r2SCAN+rVV10 predicts that La₂AlSb₄ (space group P-4m2) has a bulk elastic modulus of 60 GPa.

r2SCAN meta-GGA predicts that Mg₂Ir₃P (space group R-3m) has a bulk elastic modulus of 198 GPa.

r2SCAN meta-GGA predicts that AsPO₅ (space group C2/c) has a bulk elastic modulus of 135 GPa.

r2SCAN+U gives FeTiTaO6 (space group P42nm) a bulk elastic modulus of 227 GPa.